Within r2SCAN, MoRaO$_4$ in I4$_1$/amd is found to have a calculated band gap E$_g$ of 4.4 eV. Within r2SCAN, ScTe in P63/mmc is found to have a minimum plasma frequency over polarization directions of 1.72 eV, a total solar absorptance of a smooth, flat surface of 50 %, a Q$_{LSP}$ (−ε′/ε″) at 633 nm of 0.57, a reflectance (633 nm) of 42 % and a light transmittance τ$_v$ for a 10-nm-thick layer of 70 %. Ti$_2$SrBaO$_6$ in Cm was studied in r2SCANh, where its net magnetic moment μ equals 0.0 Bohr magnetons per atom. BeICl in P4$_2$/nmc (temperature: 300, bands: hse06, carriers: holes, doping: 19) was studied in AMSET (r2SCAN's bands fitted to HSE06's, with spin-orbit coupling), where its AMSET thermopower at 300 K for 10¹⁹ cm⁻³ hole doping equals 436 μV/K. Bi$_4$PtBa$_2$ in Amm2 was studied in r2SCAN, where its volumetric mass density equals 9.07 g cm⁻³, its E$_{hull}$ (compound itself excluded from the hull) equals 39 meV per atom, its crystal binding energy relative to isolated atoms equals 3.43 eV atom⁻¹ and its electronic density of states at the Fermi level N(E$_F$) equals 0.45 per eV per atom. B2N2Zn in R-3m was studied in r2SCAN+rVV10, where its E$_{hull}$ (compound itself excluded from the hull) equals 67 meV per atom and its electronic density of states at the Fermi level N(E$_F$) equals 0.07 per eV per atom. Within r2SCAN, PdLa$_2$BaO$_5$ in P4/mbm is found to have a net magnetic moment μ of 0.0 Bohr magnetons per atom. AgC$_4$N$_3$ in Ima2 was studied in r2SCAN, where its volumetric mass density equals 2.63 g cm⁻³, its E$_{hull}$ (compound itself excluded from the hull) equals 506 meV per atom and its crystal binding energy relative to isolated atoms equals 5.46 eV atom⁻¹. IrRhTi$_2$ in P4/mmm was studied in r2SCAN, where its E$_f$ equals -0.9 eV atom⁻¹. Within r2SCAN+U, VNiCs$_2$I$_6$ in Fm$\bar{3}$m is found to have a lightest principal electron mass of 1.31 m0, an effective electron mass m$_n$* in the direction of largest mass of 1.31 m0, an electron DOS mass of 1.55 m0, an interband spacing to the next-higher band at the electron band edge of 0.31 eV, a minimum interband spacing to the next-higher band over near-edge electron states of 0.21 eV and an absolute CBM offset between spin channels of 0.76 eV. Within r2SCAN+rVV10, SnSO$_4$ in Pnma is found to have a calculated E$_P$ at the smallest direct gap of 0.00 eV. NbCrSi in P-62m was studied in r2SCAN, where its max. atomic moment equals 2.36 μ_B, its saturation magnetic polarisation J$_s$ equals 0.58 T, its spin polarization ratio at the Fermi energy (absolute value) equals 29 % and its lowest energy among non-FM spin configurations, referenced to FM equals 46 meV per magnetic atom. Al$_2$CoLi in Fm$\bar{3}$m was studied in r2SCAN, where its E$_f$ equals -0.3 eV atom⁻¹. Within HSE06, NaSrBO3 in Pnma is found to have an E$_f$ of -2.6 eV atom⁻¹. Within r2SCAN, LiCu3S8 in C2/m is found to have a net magnetic moment μ of 0.0 Bohr magnetons per atom. Within HSE06, BeCaC in P6$_3$/mmc is found to have a calculated minimum direct band gap of 0.69 eV. RhTe in P63/mmc (wavelength: 633, thickness: 10) was studied in PBEsol, from the optical spectrum, where its intraband plasma energy ħω_p equals 5.91 eV. gahnite (Al$_2$ZnO$_4$) was studied in HSE06, where its net magnetic moment μ equals 0.0 Bohr magnetons per atom. Li2ZnGe in F-43m was studied in r2SCAN, where its E$_f$ equals -0.4 eV atom⁻¹. Within r2SCAN+D3, IrBaN in P4/mmm is found to have an E$_f$ of -0.7 eV atom⁻¹. Within r2SCAN+rVV10, Zn(NH3)CN2 in Cc is found to have an E$_f$ of -0.3 eV atom⁻¹. RbSeO$_2$F in P2$_1$/m was studied in r2SCAN, where its E$_f$ equals -1.7 eV atom⁻¹. Within r2SCAN, Au$_2$Ra$_3$ in C2/m is found to have a volume per atom of 44 Å3/atom. Y$_4$O$_5$Cl$_2$ in R$\bar{3}$m was studied in r2SCAN, of the electrons alone, at long wavelengths, where its Δn equals 0.096 and its refraction index equals 1.910. Within PBEsol, from the optical spectrum, InSr$_2$N in Cmcm (wavelength: 1064, thickness: 10) is found to have an intraband plasma energy ħω_p of 2.58 eV. Al$_2$Cu$_3$La in Cmmm was studied in r2SCAN, where its r2SCAN square-wire resistivity ρ (w = 8 nm, T = 300 K) equals 23.0 μΩ-cm. Within r2SCAN, NbCs$_2$SbO$_6$ in P2$_1$/m (temperature: 300) is found to have a four-phonon (4ph) share of scattering among the phonons responsible for heat transport at 300 K from the Peierls–Boltzmann equation in r2SCAN of 21 % and a mean free path above which phonons carry half of the heat at 300 K (Boltzmann transport, r²SCAN) of 3.6 nm. AlAsO$_4$ in P2/c was studied in r2SCAN, where its net magnetic moment μ equals 0.0 Bohr magnetons per atom. Within r2SCAN+rVV10, Pb$_5$Ba$_3$S$_8$ in P1 is found to have an electron DOS mass of 0.45 m0, a lightest principal electron mass of 0.37 m0, an effective electron mass m$_n$* in the direction of largest mass of 0.59 m0, an interband spacing to the next-higher band at the electron band edge of 0.09 eV, a m*$_{DOS}$,h of 0.33 m0 and a lowest hole effective mass in any crystal direction of 0.34 m0. ZrI in P4/nmm was studied in rev-vdW-DF2, where its volumetric mass density equals 6.65 g cm⁻³, its E$_{hull}$ (compound itself excluded from the hull) equals 354 meV per atom and its electronic density of states at the Fermi level N(E$_F$) equals 1.15 per eV per atom. Within r2SCAN, CsZn2Sb2 in I4/mmm is found to have a net magnetic moment μ of 0.0 Bohr magnetons per atom. Within HSE06+D3, Sb$_2$S$_2$ICl in Pmc2$_1$ is found to have a calculated band gap E$_g$ of 2.3 eV.